| Compound | Symmetry | System | Functional | Remark | Result |
|---|---|---|---|---|---|
| BaMg2AuAg | I4mm | (100) surface, 8.9 Å film | DFT (r2SCAN) | - | mean NN distance 2.882 Å; slab thickness d between the centres of the outermost atoms 6.772 Å; shortest nearest-neighbor distance 2.695 Å |
| InRhBr6 | C2 | sheet, 1 layer | r2SCAN+rVV10 | - | electron affinity 4.69 eV |
| Fe4Pt5Ni4 | I4/m | (101) surface, 3.4 Å film | DFT-PBEsol | - | mean NN distance 2.368 Å; slab thickness d between the centres of the outermost atoms 2.375 Å; shortest nearest-neighbor distance 2.289 Å |
| WPt6In | P4/mmm | neutral Pt-on-W antisite, 32-atom cell | DFT (r2SCAN) | - | average outward movement of the atoms coordinating the defect site 0.055 Å; maximum atomic displacement in the host lattice 0.060 Å |
| Ge2Nb3 | P4/mbm | - | DFT-PBEsol | - | formation energy from the elements -0.51 eV per atom |
| MgAg6Al | P-6m2 | - | hybrid DFT (HSE06) | doubtful | mean density of states in a window of roughly ±0.4 eV centred on E_F 0.261 states/eV per atom |
| CuTiZr(1 0 0) surface | P4/nmm | t_film = 6.1 Å | DFT-PBEsol | - | work function 3.60 eV |
| AgAl8CuW2 | P312 | V_{W}^0 (next to 9 Al and 3 Cu), 36 atoms/cell | DFT (LDA) | - | mean density of states in a window of roughly ±0.4 eV centred on E_F 0.482 states/eV per atom |
| Ag2Au | Fddd | Cu_{Au}, substituted fraction x = 1/8 | TM | doubtful: it includes the strain energy of another functional's geometry | substitution energy 0.47 eV |
| Hf4Pt2NiPdGe4 | Cm | - | BLYP | - | reciprocal of the direction-averaged inverse hole effective mass 0.442 m_e |
| Pd3Pt5(1 1 0) surface | P4/mmm | t_film = 3.9 Å | DFT-PBEsol | - | surface energy 2.18 J m⁻² |
| Au9MnTa2 | P4/mmm | - | N12 | - | magnetization M 0.38 μB per atom |
| Ba3O9W2 | R-3c | Te_{W}, substituted fraction x = 1/4 | DFT (r2SCAN) | - | a-axis length 10.16 Å; c-axis length 14.08 Å; average distance from the dopant site to its 3 nearest neighbors 1.878 Å; ΔV/V (per-atom volumes) 0.727 % |
| NiRh2Sn(1 1 0) surface | Fm-3m | t_film = 4.3 Å | optPBE-vdW | doubtful: it includes the strain energy of another functional's geometry | surface energy 1.42 J m⁻² |
| HfZrTaS6 | P312 | - | vdW-DF-cx | doubtful: it includes the strain energy of another functional's geometry | formation energy from the elements -1.58 eV per atom |
| USbAsO6 | Cm | sheet, 1 layer | HSE06+D3(BJ) | - | theoretical minimum vertical band gap 3.773 eV |
| Cr3N7Ti2Zr2 | R3m | - | OFR2 | - | mean density of states in a window of roughly ±0.4 eV centred on E_F 0.297 states/eV per atom; spin polarization around the Fermi energy -20.70 %; highest spin magnetic moment among all atomic sites 2.519 Bohr magnetons |
| CNb2P MAX phase | - | - | DFT-PBEsol | - | volume per atom 13.3 Å³/atom |
| TiV3 | Cmcm | (001) surface, 4.2 Å film | r2SCAN+rVV10 | - | surface energy 2.43 J m⁻² |
| anti-CdI2-type dititanium monoxide | - | P_{O}, substituted fraction x = 1/9 | hybrid DFT (HSE06) | - | substitution energy 4.83 eV |
| Ag2SiTe3(0 1 0) surface | P21/c | t_film = 3.6 Å | PET-OMAD-S (machine-learned potential) | - | surface energy 0.30 J m⁻² |
| AgFe2Pd6 | - | (001)-oriented slab, ≈8-Å-thick layer with the outermost Fe substituted by Mn, indices in the ordered crystal's lattice basis | HSE12s | - | magnetization M 1.15 μB per atom |
| Al8Si | I4/mmm | - | r2SCAN+SOC | - | mean density of states in a window of roughly ±0.4 eV centred on E_F 0.381 states/eV per atom |
| Au2CuNi3Sn6(11-20) surface | P-31m | t_film = 7.0 Å | DFT-PBEsol | - | surface energy 1.06 J m⁻² |